DFT results

compound & space group & case & theory & result \\
\hline
SrTa4O11 & P6322 & - & r²SCAN & direction-averaged coefficient of linear thermal expansion (CLTE) at room temperature 4.8 ×10⁻⁶ K⁻¹; average linear CTE (300–1000 K) 5.9 ×10⁻⁶ K⁻¹; αL (full QHA, 300 K) 5.0 ×10⁻⁶ K⁻¹; average Gruneisen parameter at room temperature 1.11; thermal pressure coefficient γV at room temperature 2.6 MPa/K; zero-point volume expansion 0.54 % of volume \\
Ga2GeO4 & Ama2 & evaluated at temperature T = 300 K & r²SCAN & lattice thermal conductivity along the a axis 3.5 W/m-K; lattice contribution to the b-axis thermal conductivity 3.8 W/m-K; κ_lat (c axis) 6.4 W/m-K \\